Calculated properties

| Crystal | Space group | Theory | Remark | Computed bandgap energy [eV] |
|---|---|---|---|---|
| SmAlH6 | R-3m | HSE06+D3 | 4f levels left out | 3.12 |
| Sr2CeO4 | Pbam, no. 55 | HSE06 hybrid DFT | - | 4.28 |
| Na4Sr2TiAs4 | Cmc2_1, no. 36 | HSE06 hybrid DFT | - | 1.95 |
| Cs2RbAg3P2 | R-3m, no. 166 | r2SCAN+rVV10 | - | 1.74 |
| Ti2Sn3O10 | Cmm2 | DD-r2SCANH with spin-orbit coupling | - | 4.21 |
| Y3GeN2 | P63/mmc | r2SCAN+D4 | - | 0.00 |
| LaNb7O12 | P2_1/c, no. 14 | DD-r2SCANH with spin-orbit coupling | - | 1.18 |
| NaSi | C2/c, no. 15 | r2SCAN+rVV10 | - | 1.41 |